DFT results

formula & symmetry & case & functional & resistivity times mean free path, ρλ (along c) [10⁻¹⁶ Ω m²] \\
\hline
tetragonal LaAg$_{2}$Ga$_{2}$ & I4/mmm, no. 139 & - & r2SCAN & 9.243 \\
CaMgGa2Al & I-4m2 & - & r2SCAN & 36.43 \\
trigonal Ca$_{3}$Cd$_{2}$ & P-3m1, no. 164 & using the Ca$_{3}$Ag$_{2}$ cell parameters & PBEsol & 25.60 \\
tetragonal CaPdNiP$_{2}$ & I-4m2, no. 119 & - & r2SCAN & 9.388 \\
tetragonal LaAu$_{2}$ZnAl & I-4m2, no. 119 & - & PBEsol & 15.35 \\
tetragonal La$_{3}$ZnN & P4/mmm, no. 123 & - & r2SCAN & 21.02 \\
tetragonal YRh$_{2}$NiB & P4/mmm, no. 123 & - & r2SCAN & 136.0 \\
hexagonal TaRh$_{5}$ & P-62m, no. 189 & - & r2SCAN & 5.790 \\